Calculated properties

## cyclo[CH2CH2CH2CHCH] adsorbed on Mo/Si-terminated tetragonal MoSi2(110)
r²SCAN+rVV10//rev-vdW-DF2 results
remark: the same calculation in rev-vdW-DF2 missed its lab check on binding energies
ΔG$_{ads}$ (harmonic approximation, 200 °C, 10 Pa): 0.03 eV
ΔG$_{ads}$ (harmonic approximation, 300 °C, 10 Pa): 0.32 eV
ΔG$_{ads}$ (harmonic approximation, 400 °C, 10 Pa): 0.60 eV

## BH2N(CH3)2 adsorbed on Mo(111)
rev-vdW-DF2 results
remark: this method missed its lab check on binding energies
ΔG$_{ads}$ (harmonic approximation, 200 °C, 10 Pa): -0.65 eV
ΔG$_{ads}$ (harmonic approximation, 300 °C, 10 Pa): -0.38 eV
ΔG$_{ads}$ (harmonic approximation, 400 °C, 10 Pa): -0.11 eV

## CH$_2$NH adsorbed on the Ru (0001) facet
rev-vdW-DF2 results
remark: this method missed its lab check on binding energies
ΔG$_{ads}$ (harmonic approximation, 200 °C, 10 Pa): -0.62 eV
ΔG$_{ads}$ (harmonic approximation, 300 °C, 10 Pa): -0.35 eV
ΔG$_{ads}$ (harmonic approximation, 400 °C, 10 Pa): -0.09 eV